DFT results

hexagonal La$_{2}$O$_{3}$, substitutional Sr on the La site (SrLa); HSE06; shortest Sr–O bond length, q = +2: 2.38 Å; Sr displacement from the ideal lattice site, charge state +2: 0.17 Å